MACE-MPA-0 (machine-learned potential) run on ordered Hg0.8Zn0.2S0.8Se0.2 (#160) finished: E_form = -0.3 eV atom⁻¹